First-principles data

| compound | symmetry | system | theory | remark | result |
|---|---|---|---|---|---|
| m-ZrO2 (100) slab in vacuum (P21/c, 6 cation layers) | - | HF coverage of 1 per 28 Å² on each side | r2SCAN+rVV10 | not checked against measurements | effective coordination number (ECoN) of cation layer 1, counted from the surface (average of the two surfaces) 5.8; effective coordination number (ECoN) of cation layer 2, counted from the surface (average of the two surfaces) 6.7; effective coordination number (ECoN) of cation layer 3, counted from the surface (average of the two surfaces) 6.7 |
| Ru (ruthenium metal) | P63/mmc, #194 | free-standing 0.64 nm thick (0001) film, 3-monolayer film, J ∥ [11-20], 300 K | PBEsol + non-self-consistent spin-orbit coupling on rescaled r2SCAN geometries | not checked against measurements | ballistic conductance per unit width 13.6 G₀/nm; ballistic conductance per unit cross-sectional area 1.66 ×10¹⁵ S/m²; (G_bal/A)/(G_bal/A)_bulk 1.14; σ/σ_bulk in the constant relaxation time approximation with τ = τ_bulk 0.982 |
| a-In–Ga–Zn–O with cation ratio In:Ga:Zn = 1:2:1 | - | O atom (bonded to 3 In and 1 Zn; 2.93 Å from the defect) at an O vacancy (charge 0; the missing O was bonded to 3 In and 1 Ga; nearest metals In at 1.3 Å, Ga at 2.0 Å, In at 2.4 Å, In at 2.5 Å and Zn at 3.1 Å) | LAK on r2SCAN geometries | such values missed their lab check; a learned potential made the glass | C_Q(¹⁷O) 2.21 MHz |
| an N vacancy near the interface of Si3N4 on the polar faces of GaN | - | 5.3 Å into the amorphous Si3N4 from interface 2, the N face, (000-1), of GaN against Si3N4, at a site bonded to 3 Si, Fermi level at the VBM of GaN, against N2 molecules | HSE06 | one site in one model; includes a wider rearrangement of the stack; not checked against measurements | formation energy (q = +2) -0.34 eV |
| decomposition of surface-bound CH2OH to surface-bound CHOH and hydrogen adatom on Ir(211) | - | - | RPBE//rev-vdW-DF2 | not checked against measurements | reaction energy E_rxn, non-interacting separate adsorbates -0.57 eV |
| adsorbate-free In2O3(111) (bixbyite) | - | reaction In* + GaCl3(g) → [1 Ga in In's place]* + InCl3(g) at a top In atom (originally bonded to 5 O), A = 1.78 nm² per surface cell | HSE06-D3(BJ)//r2SCAN+rVV10 | not checked against measurements | ΔE of the conversion reaction 0.27 eV |
| aniline adsorbed on hydroxylated monoclinic HfO2(001), with 7.6 bridging OH per nm² | - | non-dissociative adsorption, θ = 0.95 nm⁻² | RPBE-D3//r2SCAN+rVV10 | not checked against measurements | electronic adsorption energy ΔE_ads, exothermic negative -1.10 eV |
| gas-phase dissociation Al(MeCp)Me2⁺ → AlMe2⁺ + MeCp | - | - | ωB97M-V//ωB97X-D3(BJ) | not checked against measurements | dissociation energy at 0 K 1.83 eV |
| SiBr2I + F⁻ channel of DEA to gaseous SiFBr2I | - | - | r2SCAN-D4//ωB97X-D3(BJ) | not checked against measurements | Eth (thermochemical, 0 K) 2.85 eV |
| Si (elemental silicon) | Fd-3m, #227 | Au on Si's site at the 30° Shockley partial, Burgers vector 1/6⟨112⟩, line along ⟨110⟩, glide plane (111), core structure: glide set, with its core atoms paired along the line, one defect per 15.4 Å of line | r2SCAN | this method missed its lab check | defect–dislocation interaction energy at defect charge q = 0, with attraction counted as positive 1.28 eV; defect–dislocation interaction energy at defect charge q = -1, with attraction counted as positive 1.51 eV |
| single gas-phase pair of neutral La and Bi atoms | - | lowest electronic state found, classical scattering, repulsive part of the potential, vs. center-of-mass energy | scalar-relativistic CCSD(T) | not checked against measurements | cross section for momentum transfer at an energy of 100 eV 6.77 Å²; cross section for momentum transfer at an energy of 300 eV 4.25 Å²; cross section for momentum transfer at an energy of 1000 eV 2.41 Å²; cross section for momentum transfer at an energy of 3000 eV 1.34 Å² |
| (101)-oriented α-cristobalite SiO2 with a single-silanol surface concentration of 4.9 × 10¹⁴ cm⁻² | - | Cl atom (in C2H5Cl3Ta; bonded to Ta; accepting an H bond from O; one of 3 alike) of the adsorbed product of the step O-TaCl4* + BEt3 → O-TaEtCl3* + BEt2Cl (earlier: TaCl5 binds at O-H and loses Cl as HCl), areal coverage of 0.61 per square nanometer | PBEsol ΔSCF on r2SCAN+rVV10 geometries | its lab check passed, but had no case like this; the product may have lower forms | Cl 2p3/2 binding energy (referenced to the vacuum level of the adsorbate-free surface, calibrated to one measured line) 204.93 eV |
| clean TiN(100) | - | reaction MoCl5 → MoCl4* + Cl* at a full inhibitor layer of acetylacetone (enol) (bound by Hacac → C5H7O2* + ½ H2; 3.4 per nm²), slab cell with a surface area of 1.78 nm² | r2SCAN+rVV10 | - | QTAIM charge of the reacting Ti atom at the transition state 1.95 e; QTAIM charge of the reacting Mo atom at the transition state 1.69 e; QTAIM charge of the reacting Cl atom at the transition state -0.70 e |
| Ta2N (tantalum heminitride) | P-3m1, #164 | randomly placed O atoms on N sites, c = 12.1/100 per lattice site, or 36% relative to N sites only | r2SCAN on PBEsol geometries | a cell changed shape, which a film might not allow | approx. Ta share of PDOS(EF) 94 %; approx. N share of PDOS(EF) 5 %; approx. O share of PDOS(EF) 2 % |
| aqueous [Sb(NH2OH)(OH)3] | - | seesaw, singlet, ligand bound by 1 amine N, protonated at O on N; ligand, in any protonation state: hydroxylamine | B3LYP-D4/C-PCM with 12 explicit outer waters | - | average distance from antimony to the coordinated amino nitrogen 2.685 Å; d_avg(Sb–OH) 2.042 Å; number of H-bonds donated to outer-shell waters 3; number of solute–outer water hydrogen bonds with the solute as acceptor 5 |
| zinc-blende gallium(III) phosphide | - | Mg-on-Ga substitution, defect charge -1, concentration 1e20 cm⁻³, carrier-phonon scattering not included | HSE06 (partly with r2SCAN force constants) + T-matrix and Boltzmann transport | the same calculation in r2SCAN missed its lab check on dopants that give free carriers; the defect's scattering is probably a little low | κL at 200 K 89.4 W/mK; κL at 400 K 48.9 W/mK; κL at 600 K 33.8 W/mK |
| N_O in amorphous In-Ga-Zn-O (In:Ga:Zn = 1:3:2) | - | host O site with Ga/In/In/Zn neighbours originally at 1.85/2.06/2.12/2.47 Å | HSE06 (relaxed in HSE06) | a learned potential made the glass; not checked against measurements, and a related check on crystals missed; one site in one model | E_CBM - E(+/0) 1.74 eV; E_CBM - E(0/-) 1.05 eV; E(+/-) - E_VBM 1.60 eV; E(+/0) - E_VBM 1.26 eV; E(0/-) - E_VBM 1.95 eV |
| loss of H2O from gas-phase GaH(OH2)⁺ to form GaH⁺ | - | - | ωB97M-V//ωB97X-D3(BJ) | not checked against measurements | dissociation energy at 0 K 1.33 eV |
| amorphous InGaZnO4 of low density (4.75 g/cm³) | - | In atom (bonded to 5 O; to 6 O without the defect; 2.42 Å from the defect) at an O vacancy (charge 0; the missing O was bonded to 3 In; nearest metals In at 1.9 Å, In at 2.1 Å, In at 2.4 Å, Ga at 3.3 Å and Ga at 3.6 Å) | r2SCAN | such values missed their lab check, which had only other elements; a learned potential made the glass | ¹¹⁵In quadrupole coupling C_Q (eQV_zz/h) 202 MHz; EFG asymmetry parameter η 0.68 |
| CaGa2Al2 | I4/mmm, #139 | r2SCAN-optimized geometry | PBEsol | - | G/A (ballistic) across (001) 0.297 ×10¹⁵ S/m²; G/A (ballistic) across (100) 0.500 ×10¹⁵ S/m²; G/A (ballistic) across (110) 0.506 ×10¹⁵ S/m²; G/A (ballistic) across (101) 0.473 ×10¹⁵ S/m²; G/A (ballistic) across (111) 0.494 ×10¹⁵ S/m² |
| Ni2Al3 | P-3m1, #164 | off-stoichiometric, +0.2 at.% Al | PBEsol + transition-state theory with r2SCAN vibrations | the same calculation in r2SCAN missed its lab check on diffusion in compounds; leaves out a mechanism that could be faster; a lower path may exist | activation energy for net-transport (non-tracer) diffusion of Al along the c axis at 300 °C 2.83 eV; log₁₀ of the c-axis Al diffusivity for net mass transport (not the tracer diffusivity) in cm²/s at 100 °C -42.8; log₁₀ of the c-axis Al diffusivity for net mass transport (not the tracer diffusivity) in cm²/s at 300 °C -29.4; log₁₀ of the c-axis Al diffusivity for net mass transport (not the tracer diffusivity) in cm²/s at 400 °C -25.7 |
| interstitial O in amorphous In-Ga-Zn oxide (In:Ga:Zn = 3:1:1) | - | at a site where it rests at charge 0 as a peroxide ion, with O bonded to In at 2.16 Å, In at 2.19 Å, and O bonded to In at 2.16 Å, In at 2.19 Å, Zn at 2.48 Å, Fermi level at the conduction band minimum, against ½O2 | HSE06 | a learned potential made the glass; not checked against measurements, and a related check on crystals missed; a single hole may be bound too weakly; one site in one model | defect formation energy, q = -1 0.40 eV |
| decomposition of surface-bound MoO2Cl to surface-bound MoO2 and chlorine adatom on Mo(321) | - | - | RPBE//rev-vdW-DF2 | this method puts whole depositions too far uphill | reaction energy E_rxn, non-interacting separate adsorbates -1.11 eV |
| clean GaN(10-10) | - | surface Ga atom (bonded to 3 N, and to N of the adsorbate; 0.1 Å above the adsorbate-free surface's top heavy atom) beside the adsorbed product of the step SiMe3(NMe2) → SiMe3* + NMe2*, areal coverage of 1.01 per square nanometer | r2SCAN on r2SCAN+rVV10 geometries | the product may have lower forms | Bader charge on Ga in the ground state 1.64 e; Bader charge on Ga in the core-hole state, including the charge of the hole 1.96 e |